Ru replacing Ni (Ru(Ni)) in B2 nickel monoaluminide [Pm-3m, cubic] (1 in every 16 substituted) was studied in DFT (r2SCAN), where its density of states N(E) averaged over approximately E_F ± 0.4 eV equals 0.441 states/eV per atom.
Within DFT (r2SCAN), V2W3Sn intermetallic [Cmmm, orthorhombic] is found to have a density of states N(E) averaged over approximately E_F ± 0.4 eV of 0.625 states/eV per atom and a mixing energy relative to V5Sn and W5Sn in the Cmmm structure of 31.38 meV/atom.